Simulation summary

Q: What does PET-OMat-S (machine-learned potential) give for Y2LaNi (space group P4mm)?
A: The elastic constant C44 is 15.14 GPa, the νH is 0.340, the aggregate compressional wave velocity VP is 3.345 km s⁻¹, the speed of sound (shear waves, polycrystal) is 1.646 km s⁻¹ and the Debye temperature (elastic) is 182.5 K.